Computed values

Within PBEsol, the point defect Mg$_{Si}$ in beta-Si$_3$N$_4$ in P6$_3$/m, hexagonal (charge -2) (remark: its small supercell probably lowers the symmetry) is found to have a Mg–N interatomic distance (3 closest N neighbours) of 1.94 angstrom, a Mg–N bond-stretching force constant (3 nearest N neighbours) of 10.1 eV/Å², a Mg–N distance (4th nearest N atom) of 1.95 angstrom and a spring constant along the line from magnesium to the 4th closest nitrogen atom of 9.4 eV/Å². Within PBEsol, the point defect Mg$_{Ga}$ in GaN (charge -1) is found to have a Mg–N interatomic distance (3 closest N neighbours) of 2.02 angstrom, a Mg–N bond-stretching force constant (3 nearest N neighbours) of 6.6 eV/Å², a Mg–N distance (4th nearest N atom) of 2.04 angstrom and a spring constant along the line from magnesium to the 4th closest nitrogen atom of 5.9 eV/Å².